| formula | symmetry | system | theory | remark | result |
|---|---|---|---|---|---|
| an extra H atom in amorphous W64B20N16 | - | in one cell, at the highest saddle of the easiest endless path, with nearby atoms W 1.74, W 1.79, W 1.86 Å away, without zero-point energy | RPBE on rescaled r2SCAN geometries | not checked against measurements; for H in metallic glasses such barriers are mostly above the measured ones; a learned potential made the glass | permeability activation energy EΦ per atom referenced to H2(g) 1.10 eV; activation energy for diffusion 1.03 eV |
| amorphous In-Ga-Zn oxide (In:Ga:Zn = 2:3:1) | - | O atom (bonded to 1 In and 2 Ga; 3.01 Å from the defect) at an O vacancy (charge +2; the missing O was bonded to 1 In, 2 Ga and 1 Zn; nearest metals Zn at 2.2 Å, Ga at 2.3 Å, Ga at 2.3 Å, In at 2.5 Å and Ga at 3.3 Å) | HSE06 on r2SCAN geometries | such values missed their lab check; a learned potential made the glass; includes a lasting rearrangement of the glass | ¹⁷O quadrupole coupling C_Q (eQV_zz/h) 6.09 MHz |
| a 6-layer stack of BN in Ab Bc Ca Ab Ca Ab stacking | - | sites lettered from the bottom, anions in capitals | r2SCAN+rVV10 | not checked against measurements | theoretical band gap 4.62 eV |
| Ta(110) with a terrace Br coverage of 0.8 nm⁻² | - | etch step *TaBr + *Br → TaBr2(g) (the Ta is an adatom, and takes Br from the terrace), in-plane supercell area: 1.23 nm2 | r2SCAN+rVV10 | - | ZPE correction to Ea -0.01 eV |
| ruthenocene on clean Ru(0001) | - | 0.99 intact molecules per nm² | r2SCAN+rVV10 | partly dissociated, with a bond stretched by over 18% | net Bader charge of the adsorbate -0.40 e |
| Si2 Ti1 | #63 | vacancy-assisted beryllium migration, Si-site substitution plus Si vacancy, a < c < b cell convention | PBEsol on r2SCAN geometries | the same calculation in r2SCAN missed its lab check | activation energy of diffusion at a fixed vacancy concentration 1.17 eV |
| reaction CH2C(O)CHCHCHC* + O* → CH2C(O)CCHCHC* + OH* on the Pt(111) surface | - | - | r2SCAN+rVV10//rev-vdW-DF2 | the same calculation in rev-vdW-DF2 missed its lab check | activation barrier with respect to the separately adsorbed reactants 1.46 eV |
| (010)-oriented β-Ga2O3 with a hydroxylated surface (terminal OH: 5.8 × 10¹⁴ cm⁻², bridging OH: 5.8 × 10¹⁴ cm⁻²) | - | C atom (in C9H21O3Ti; bonded to 3 H and C; one of 6 alike) of the adsorbed product of the step O-H* + Ti(OiPr)4 → O-Ti(OiPr)3* + iPrOH, adsorbed at a surface density of 0.73 × 10¹⁴ per cm² | r2SCAN+rVV10 | the product may have lower forms | carbon–hydrogen bond length 1.09 angstrom; carbon–carbon bond length 1.52 angstrom; z coordinate relative to the highest non-hydrogen atom of the slab without adsorbate 1.6 angstrom |
| gaseous AsFBr | - | name: bromofluoroarsenic | binary-encounter-Bethe (BEB) theory on G0W0 levels//ωB97X-D3(BJ) | not checked against measurements | peak position of the electron-impact ionization cross section 70 eV |
| α-Al2O3 | #167 | C_{O}–Cl_{O} center, charge 0, spin 1/2, about C1 symmetry, nucleus: Cl with 4 Al at 2.15 to 2.28 Å, part of the defect, 2.62 Å from the atom with the most spin | DFT-HSE06 | - | quadrupolar coupling constant CQ of chlorine-35 13.1 MHz; quadrupolar asymmetry parameter ηQ 0.55; Voronoi atomic spin population ρ 0.058 electrons; s-orbital spin population in the atom's PAW sphere 0.007 electrons; Np↑ − Np↓ in the atom's PAW sphere 0.025 electrons; d contribution to the site's PAW-sphere spin magnetisation 0.012 electrons |
| Si2 Ta1 | #180 | Nb_{i} | DFT-r2SCAN | not checked against measurements | dissolution energy of Nb, referenced to bulk Nb 5.35 eV |
| amorphous ternary oxide containing gallium and zinc in a mole ratio of 5 to 1 | - | O atom (bonded to 2 Ga and 1 Zn at 1.84 to 1.95 Å), defect-free, melt-quenched sample 4 | r2SCAN with semicore states | such values missed their lab check; a learned potential made the glass | ¹⁷O quadrupole coupling C_Q (eQV_zz/h) 5.67 MHz |
| bare bixbyite In2O3(111) | - | F atom (in ClF; bonded to Cl) of reacted ClF3 (split into ClF2 (on In and O) and F (on In)), coverage 0.56 per nm² | r2SCAN ΔSCF on r2SCAN+rVV10 geometries | not checked against measurements; other products may be lower | initial-state effect on the fluorine 1s binding-energy shift with respect to F bound to Cl in gas-phase ClF3, an average over 3 such atoms -0.55 eV |
| a free-standing (001) film of 6 cation layers cut from monoclinic (P21/c) HfO2 | - | 2×1 cell, bare, doped with 1 Be for Hf and 1 O vacancy per 53 Å² cell, dopants in the second cation layer | one-shot HSE06 on r2SCAN+rVV10 orbitals and geometries | not checked against measurements; the k-mesh can miss a band edge | ionisation energy I for the face near the dopant sites 8.68 eV; ionization energy at the surface far from the dopants 8.19 eV; surface electron affinity on the side of the slab closer to the dopants 3.28 eV; electron affinity of the far surface 2.79 eV; theoretical band gap (counting any surface states) 5.40 eV |
| substitutional Nb at a lattice site 4.6 Å below the stepped Ir(211) surface | - | - | r2SCAN+rVV10 on rescaled rev-vdW-DF2 geometries | the same calculation in rev-vdW-DF2 missed its lab check on pure metals | substitution energy of Nb for Ir relative to bulk Nb and bulk Ir -1.98 eV |
| Ga1 P1 | #216 | sheared along [-1-12] on (111), cell otherwise free to relax | DFT-r2SCAN | - | lowest phonon frequency on a small supercell's q-grid at shear strain γ = 28% (zone-center acoustic modes omitted, negative for an unstable mode) 1.81 THz |